formula & space group & case & functional & computed band gap [eV] \\
\hline
TiNbSi$_4$ & C2/m, No. 12 & cell parameters taken from ZrTiSi$_4$ & WC & 0.00 \\
GaZrTaO6 & P42nm & at 7.5 GPa & GLLB-SC & 5.02 \\
RbSnBr3 & Pm-3m & +1% biaxial strain in the (111) plane, other dimensions held & GW (G0W0 from PBE) & 1.33 \\
Se$_5$S & P1, No. 1 & uniaxial [001] strain of -2% & HSE06@PBE & 1.73 \\
ZrLi$_2$SeO$_6$ & R$\bar{3}$, No. 148 & cell parameters taken from Li$_2$ZrTeO$_6$ & DFT-PBEsol & 1.76 \\
MnS & P6$_3$/mmc, No. 194 & at 7.5 GPa & DFT-r2SCAN & 0.00 \\
Ca$_3$PCl$_3$ & Pm$\bar{3}$m, No. 221 & [110], [001] shear strain component = +1.2% & GW (G0W0 from PBE) & 3.41 \\
AlIn$_2$As$_3$ & Cm, No. 8 & Imm2 configuration & HSE06@PBE & 0.71 \\